Calculated properties

Compound & System & Method & Remark & Result \\
\hline
Si & substitutional Al dopant next to a substitutional Pt dopant, charge -1, atom: Si with 3 Si at 2.31 to 2.36 Å and 1 Pt at 2.33 Å, 2.3 Å from the defect & r2SCAN ΔSCF & such values missed their lab check; the ground state's spin is unsure; one k-point can split like atoms by about 0.3 eV; the frozen core may make Si's shifts 10 to 20% too large & core-level Si 2p binding-energy shift (relative to the perfect crystal) -0.88 eV; initial-state part of the Si 2p shift (relative to the perfect crystal) -0.84 eV; final-state (screening) part of the Si 2p shift (relative to the perfect crystal) -0.04 eV \\
Si(001) with an overlayer of SiO$_2$ & Si atom (bonded to 4 O at 1.57 to 1.77 Å; 2.5 Å from the defect's centre; 5.3 Å into the amorphous SiO2 from the interface) at a Si dangling bond (backed by three O) (charge +1; 3.4 Å into the amorphous SiO2 from the interface) in a stack & PBEsol ΔSCF on HSE06 geometries & atoms' shifts narrowly missed their lab check; one small model of the interface; a final state kept from drawing electrons into an empty level; the frozen core made Si's shifts 12% too large in test molecules & core-level Si 2p binding-energy shift (relative to the same atom without the defect) 1.76 eV; initial-state part of the Si 2p shift (relative to the same atom without the defect) 1.80 eV; final-state (screening) part of the Si 2p shift (relative to the same atom without the defect) -0.04 eV \\